tetragonal IrCaNaH6 [P4/nmm, No. 129]; optB88-vdW; heat of formation: -0.68 eV per atom
trigonal Au2SmLiP2 [P-3m1, No. 164]; PBEsol; heat of formation: -0.76 eV per atom
trigonal Co6RhIr3 [P3m1, No. 156]; HSE06 (remark: doubtful: the cell isn't fully relaxed); heat of formation: -0.10 eV per atom
tetragonal VHfO4 [I41md, No. 109]; PBEsol; heat of formation: -2.98 eV per atom